[rev-vdW-DF2//r2SCAN+rVV10] CoCl2(10-14) + 1 CoCl2 unit, ligand transfer Cl* + H(Me2amd) → Me2amd* + HCl (Me2amd = N,N'-dimethylacetamidinate), which hands Me2amd to the added Co atom (originally bonded to 4 Cl), surface area of 1.49 nm² per cell (remark: r2SCAN+rVV10 missed its lab check on barriers): activation barrier (from the adsorbed state) = 1.56 eV, transition-state energy (relative to the separated reactants) = -0.47 eV, reverse barrier (from the adsorbed products) = 0.52 eV, overall barrier (largest rise from any state to a later one, desorption included) = 1.56 eV
[r2SCAN] PtAl2 (platinum dialuminide) in Fm-3m, #225, interstitial Ar atom (Ar(i)), minimum-energy configuration, Ar_Pt plus kicked-out Pt, Ar coordination 8 Al + 1 Pt, off-lattice host Pt: shortest Ar-Al distance = 2.90 Å, shortest Ar-Pt distance = 3.39 Å, distance of Ar from the nearest ideal Pt site (a vacated one) = 0.59 Å
[r2SCAN+rVV10] clean In0.5Ga0.5As(110) surface, etch step *AsH + HF(g) → F (on 1 Ga) + *AsH-H (HF splitting its H-F bond; once the site has reacted with 1 HF), simulation cell of 1.46 nm² (remark: the alloy is an ordered stand-in): change in the cell's outward dipole (with the products adsorbed, from the surface before the step) = -0.05 e Å
[RPBE] Ti in fcc Rh: grain-boundary diffusion, Σ9 (221)[1-10] symmetric tilt (remark: the same calculation in r2SCAN missed its lab check): segregation energy from its most stable site in bulk Rh (negative if bound) = -0.16 eV
[ωB97M-V/SMD//B3LYP-D4] acid hydrolysis of the In–As bond in the InAs cluster model InCl2(H2O)-AsH2 by aqueous H3O⁺, 3 extra explicit H2O, [etchant] = 1 M, hydrolysis pathway (remark: this method missed its lab check; the change with temperature is unreliable; the metal has fewer neighbors than in many solids, so may react far more easily than its film; the metal may hold too few waters; ωB97M-V's barriers on metals are below measured ones): log10 of the Eyring rate per bond in s⁻¹ (80 °C, 1 mol/L of etchant) = 0.6, log10 of the Eyring rate per bond in s⁻¹ (160 °C, 1 mol/L of etchant) = 1.1
[ωB97M-V/SMD//B3LYP-D4] first intermediate in the aqueous cleavage of the Ge-Ge bond of GeH2(OH)-GeH3 (a cluster model of germanium) by OH⁻ with N(CH3)4⁺, 3 further explicit waters, etchant at 1 mol/L, its parts already together, associative path; at this point: adduct: Ge-Ge Wiberg bond order (bond to the leaving group) = 0.95, intrinsic atomic orbital charge on the central Ge = 0.69 e, intrinsic atomic orbital charge on the leaving Ge = 0.21 e
[r2SCAN+rVV10//rev-vdW-DF2] Ir(EtCp)(cod) adsorbed on Ir(111) precovered with 3.7 CO per nm², 1.61 nm² cell, cod: 1,5-cyclooctadiene (remark: the same calculation in rev-vdW-DF2 missed its lab check on clean surfaces; it binds differently on the clean surface): change in adsorption energy from the clean surface (positive if weaker) = -0.15 eV
[ωB97X-D3(BJ)] the transition state of the gas-phase silylation Rh(EtCp)(cod) + SiH4 → Rh(SiH3)(cod) + EtCpH, singlet path, step 2 of 2; EtCpH: 1-ethylcyclopentadiene, cod: 1,5-cyclooctadiene: H-C distance (bond that the reaction forms) = 1.64 Å, H-C Mayer bond order (bond that the reaction forms) = 0.34
[r2SCAN+rVV10] unsupported (0001)-oriented slab of 6 cation layers from the P-3m1 hexagonal polymorph of La2O3, indexed on a 3.9 × 3.9 × 6.1 Å cell, 2×2 cell, bare, doped with 1 Hf for La and 1 N for O per 53 Å² cell, dopants in the second cation layer (remark: not checked against measurements): mean effective coordination number of Hf = 5.0, mean bond length of Hf = 2.082 Å, mean Bader charge of Hf = 2.45 e, mean number of cations bound to N = 5, mean bond length of N = 2.550 Å, mean Bader charge of N = -1.75 e
[r2SCAN on r2SCAN+rVV10 geometries] AlN(10-10), with one F on each top Al and one H on each top N, surface F atom (bonded to B of the adsorbate; 1.1 Å above the adsorbate-free surface's top heavy atom) beside reacted BCl3 (split into BCl2F (with F from the slab, with no bond to the surface) and Cl (on Al)), adsorbate coverage of 1.08 per nm² (remark: other products may be lower): Bader charge of F (ground state) = -0.84 e, Bader charge of F (with the core hole, counting its charge) = -0.04 e
[RPBE ΔSCF on r2SCAN+rVV10 geometries] pristine Mo(110), C atom (bonded to H, 2 C and Ru; one of 4 alike) of intact adsorbed tricarbonyl(1,3-cyclohexadiene)ruthenium, adsorbate coverage of 0.89 per nm² (remark: not checked against measurements; a charge-transfer final state, so the main line may lie higher): core-level C 1s binding-energy shift (relative to C bonded to H, 2 C and Ru in gaseous Ru(chd)(CO)3, a mean over 4 such atoms, after adding the adsorbate-free surface's work function) = -1.91 eV
[HSE06 ΔSCF on r2SCAN+rVV10 geometries] fluorinated m-HfO2(-111) slab with 18.3 F atoms per nm² of surface, O atom (bonded to C, and to Hf of the surface) of intact adsorbed CF3COOH, adsorbate coverage of 0.76 per nm² (remark: its lab check passed, but had no case like this; the surface is metastable, as it has a lower form; a bond of the surface opens): core-level O 1s binding energy (from the vacuum level of the adsorbate-free surface, calibrated to one measured line) = 539.94 eV, core-level O 1s binding-energy shift (relative to the substrate's own line) = 1.99 eV
[HSE06-D3(BJ)//r2SCAN+rVV10] β-Si3N4(0001) surface with 6.0 NH2/nm² and 6.0 NH/nm², reaction N-Ta(NH2)2(NMe2)2* + NH3 → N-Ta(NH2)3(NMe2)* + HNMe2 (co-reactant's ligand exchange; following N-H* + Ta(NMe2)5 → N-Ta(NMe2)4* + HNMe2 and then N-Ta(NMe2)4* + NH3 → N-Ta(NH2)(NMe2)3* + HNMe2 and then N-Ta(NH2)(NMe2)3* + NH3 → N-Ta(NH2)2(NMe2)2* + HNMe2; the grafted Ta is bonded to one NH of the surface), in-plane supercell area of 1.50 nm² (remark: not checked against measurements; includes a rearrangement after desorption): desorption energy of the gaseous product = -0.16 eV
[LAK with a full core hole on r2SCAN geometries] amorphous In-Ga-Zn oxide (In:Ga:Zn = 2:3:1), O atom (neighbours Ga at 1.83 Å (which has 4 O), Ga at 1.99 Å (5 O), In at 2.18 Å (6 O)), defect-free, quenched sample 7, 1 eV broadening, energy scale calibrated to ZnO's measured peak (remark: not checked against measurements; a learned potential made the glass): peak cross-section of the O K-edge absorption (1st of 4 peaks) = 0.84 Mb, peak cross-section of the O K-edge absorption (2nd of 4 peaks) = 0.82 Mb, peak cross-section of the O K-edge absorption (3rd of 4 peaks) = 0.85 Mb, peak cross-section of the O K-edge absorption (4th of 4 peaks) = 0.38 Mb
[binary-encounter-Bethe (BEB) theory on G0W0 levels//ωB97X-D3(BJ)] gaseous AuBr2, name: gold dibromide (remark: not checked against measurements): electron-impact ionization rate coefficient (Maxwellian electrons, kT = 2 eV) = 4.4e-16 m³/s, electron-impact ionization rate coefficient (Maxwellian electrons, kT = 3 eV) = 3.7e-15 m³/s, electron-impact ionization rate coefficient (Maxwellian electrons, kT = 5 eV) = 2.3e-14 m³/s, electron-impact ionization rate coefficient (Maxwellian electrons, kT = 10 eV) = 1.1e-13 m³/s
[RPBE//r2SCAN+rVV10] siloxane-bridged α-quartz SiO2(0001) with 3.5 HCl/nm² adsorbed on the bare surface, removal of one surface atom as H2O(g), surface area of 1.44 nm² per cell (remark: not checked against measurements; a rebuilt layer, which a real surface needn't reach; an upper bound): removal energy (at the easiest site found, with any ligands taken from the surface) = 0.76 eV
[r2SCAN] Pd2Si in P-62m, Fe2P-type structure, in tension along [0001], other stresses relaxed (remark: past the first instability in r2SCAN): transverse strain (perpendicular to the load and to [2-1-10], at 27.5% tensile strain) = -6.7 %, transverse strain (perpendicular to the load and to [2-1-10], at 30% tensile strain) = -7.0 %, transverse strain (perpendicular to the load and to [2-1-10], at 32.5% tensile strain) = -7.3 %, transverse strain (perpendicular to the load and to [2-1-10], at 35% tensile strain) = -7.6 %, transverse strain (perpendicular to the load and to [2-1-10], at 37.5% tensile strain) = -7.9 %, transverse strain (perpendicular to the load and to [2-1-10], at 40% tensile strain) = -8.1 %
[ωB97M(2) with measured sublimation enthalpies and rev-vdW-DF2's formation energy of the solid] reaction NiCp2(g) + 3 SiH2I2(g) → NiSi2(s) + CpH(g) + 5/2 C2H4(g) + SiI2(g) + 2 I2(g) (remark: the same calculation in ωB97M-V missed its lab check): reaction enthalpy at 298 K = 3.17 eV
[rev-vdW-DF2] CH2CHCO* + O* → CHCHCO* + OH* step on the (111) surface of Ni (remark: not checked against measurements): reaction energy (each species adsorbed separately) = 0.06 eV
[LAK ΔSCF on r2SCAN geometries] amorphous indium gallium oxide with an atomic In:Ga ratio of 1:1, Ga atom (neighbours O at 1.84, 1.92, 1.95 and 2.09 Å; H at 1.63 Å; nearest metal Ga at 3.02 Å; 1.63 Å from the defect) at an O vacancy holding two H (charge 0; as two H on metals; the missing O was bonded to 2 In and 1 Ga; nearest metals Ga at 1.7 Å, In at 2.2 Å, In at 2.2 Å, In at 3.6 Å and Ga at 3.7 Å) (remark: not checked against measurements; a learned potential made the glass): core-level Ga 2p binding-energy shift (relative to its element's mean in the defect-free film) = -0.21 eV
[rev-vdW-DF2] pristine Nb(110), ordered monolayer of the carboxylic acid C5H10O2 (R-COOH → RCOO* + ½ H2, R = butyl), molecular coverage 4.34 nm⁻², 1 per periodic cell (remark: this kind of calculation missed its lab check; such tilts were far too large; a carboxylate has bent over, and binds through its carbon too): tilt of the tails from the surface normal = 46 degrees
[HSE06-D3(BJ)//r2SCAN+rVV10] clean (110)-oriented GaAs surface, reaction AsH3(g) → AsH2* + H* (dissociative adsorption; AsH2 goes to the Ga atom and H to the Sb atom) at two bonded surface atoms (bare Ga and bare Sb), A = 1.35 nm² per surface cell (remark: not checked against measurements): adsorption energy before reaction (negative if bound) = -0.85 eV, reaction energy (from the separated reactants to the product) = -0.24 eV, reaction energy (from the separated reactants to the product, at the best site found) = -0.79 eV
[HSE06] Si vacancy containing 2 H atoms close to the interface between Si4O5N2 and the underlying Si(001), at a depth of 1.0 Å in the Si from interface 1 (remark: one site in one model; this method missed its lab check): isotropic Si-29 hyperfine coupling of the atom with the most spin (charge state -1) = -393.9 MHz
[HISS] N-on-O substitutional defect near the amorphous SiO2/amorphous InGaZnO4 heterointerface, 1.3 Å deep in the a-InGaZnO4 layer measured from interface 1, bonded to 1 Ga and 2 In (remark: one site in one model; includes a wider rearrangement of the stack; a lower state of another sort isn't counted; not converged with the cell's size; an unsure charge correction; the same calculation in HSE06 missed its lab check): effective correlation energy U (charge +4) = 0.93 eV
[r2SCAN+rVV10] H-terminated Si(100)-(2×1) (one H per dimer atom), C atom (in C7H9Mn; bonded to 3 H and C) of the adsorbed product of the step Si-H* + Mn(EtCp)2 → Si-Mn(EtCp)* + EtCpH, adsorbate coverage of 0.85 per nm² (remark: the product may have lower forms): bond length C-H = 1.09 Å, bond length C-C = 1.53 Å, height above the adsorbate-free surface's top heavy atom = 4.3 Å
[r2SCAN+rVV10] otherwise clean GaN(10-10), reaction CH3* + H* → CH4(g) (recombinative desorption) at two bonded surface atoms (In-CH3 and N-H), 1.32 nm² cell (remark: this method missed its lab check on barriers): activation barrier = 2.63 eV, reverse barrier (from the adsorbed products) = 1.04 eV
[ωB97M-V//r2SCAN+rVV10] clean (2×2)-reconstructed GaN(0001) with gallium adatoms, reaction B(C2H5)3(g) → B(C2H5)2* + C2H5* (dissociative adsorption; B(C2H5)2 goes to the Ga adatom and C2H5 to the Ga rest atom) at an adatom and the nearest rest atom (bare Ga and bare Ga), A = 1.05 nm² per surface cell (remark: r2SCAN+rVV10 missed its lab check on barriers): activation barrier (from the adsorbed state) = 0.78 eV, transition-state energy (relative to the separated reactants) = -0.25 eV, reverse barrier = 0.51 eV, overall barrier (largest rise from any state to a later one) = 0.78 eV
[r2SCAN+rVV10] fluorinated β-Ga2O3(010), with 11.6 F per nm², reaction Ga(NH2)* + F* + NH3(g) → Ga(NH2)2* + HF(g) at a top Ga atom (originally bonded to 3 F and 2 O), 1.37 nm² cell (remark: not checked against measurements; the surface is metastable, as it has a lower form): reaction energy of the ligand's uptake = -0.06 eV
[PBE0-D3(BJ)//ωB97X-D3(BJ)] the gas-phase dissociative electron attachment e⁻ + MgH(NEt2) → Mg(NEt2) + H⁻ (remark: not checked against measurements): thermochemical threshold energy at 0 K = 2.25 eV
[ωB97M-V/SMD//B3LYP-D4] intermediate in the aqueous oxidation of the Si-Ge bond of SiH(GeH3)2-GeH3 (a cluster model of SiGe) by H2O2 with F⁻, 3 further explicit waters, etchant at 1 mol/L, its parts already together, multistep oxidation; at this point: adduct: Si-Ge Wiberg bond order (bond to the leaving group) = 0.93, intrinsic atomic orbital charge on the central Si = 0.45 e, intrinsic atomic orbital charge on the leaving Ge = 0.18 e, Si-O Wiberg bond order (new bond) = 0.36
[HSE06 ΔSCF on r2SCAN geometries] sinoite (disilicon dinitride oxide), Sc-for-Si substitution (Sc(Si)), charge -1, atom: Si with 1 O at 1.59 Å and 3 N at 1.73 Å, 3.2 Å from the defect (remark: such values missed their lab check; the frozen core may make Si's shifts 10 to 20% too large): core-level Si 2p binding-energy shift (relative to the perfect crystal) = -1.13 eV
[r2SCAN+rVV10] clean TiN(100), Cl atom (bonded to Si) of intact adsorbed SiH3Cl, adsorbate coverage of 0.86 per nm² (remark: at best metastable, as a reacted form is lower): bond length Cl-Si = 2.17 Å, height above the adsorbate-free surface's top heavy atom = 4.0 Å